Computed values

- MgSiAsP (I2<sub>1</sub>2<sub>1</sub>2<sub>1</sub>, orthorhombic): r2SCAN vib. free energy (50 K) 48 meV/atom, vib. free energy (100 K) 46 meV/atom, vib. free energy (200 K) 34 meV/atom, vib. free energy (298 K) 12 meV/atom, vib. free energy (600 K) -94 meV/atom, vib. free energy (1000 K) -291 meV/atom
- TbH<sub>2</sub>Br (R-3m, rhombohedral): r2SCAN+rVV10 vib. free energy (50 K) 105 meV/atom, vib. free energy (100 K) 103 meV/atom, vib. free energy (200 K) 91 meV/atom, vib. free energy (298 K) 72 meV/atom, vib. free energy (600 K) -13 meV/atom, vib. free energy (1000 K) -175 meV/atom